Calculations on the (110) face of Au-Cu compound AuCu$_{2}$ [#139] (film thickness 8.6 Å) with HISS+SOC yield a N(E) within ~0.2 eV of E$_{F}$ of 0.229 states/eV per atom.
With DFT-PBEsol, we obtain for the (110) surface of TiVWMn [F-43m] (6.4 Å film) a N(E) within ~0.2 eV of E$_{F}$ of 1.379 states/eV per atom.
With TM, we obtain for I substituting for Te in ScTeS [Cmcm] (1 in 12) (remark: doubtful: it includes the strain energy of another functional's geometry) a substitution energy E$_{sub}$ of -0.1 eV.
With TM, we obtain for the (110) surface of CaBiO2I [Cmcm] (20.9 Å film) an ionization potential (IP) of 5.4 eV.
With vdW-DF2, we obtain for Hf substituting for Zr (13-fold site) in Co2Zr3Si4 [C2/m] (1 in 9) a N(E) within ~0.4 eV of E$_{F}$ of 0.647 states/eV per atom.
With DFT-r2SCAN, we obtain for the (110) face of Sr$_{3}$CaS$_{4}$ (strontium calcium sulfide) [#123] (film thickness 8.8 Å) an E$_{surf}$ of 0.5 J/m^2.
With HISS, we obtain for the (10$\bar{1}$0) face of Ti$_{6}$AuAs$_{2}$ (titanium gold arsenide) [#189] (film thickness 18.2 Å) a computed energy gap of 0.0 eV.
With DFT-r2SCAN, we obtain for the (010) face of W-Ni-Al compound WNiAl [#65] (film thickness 14.7 Å) an average nearest-neighbor distance of 2.493 Å, a height difference between the highest and lowest nuclei in the film of 12.99 Å and a smallest interatomic separation of 2.420 Å.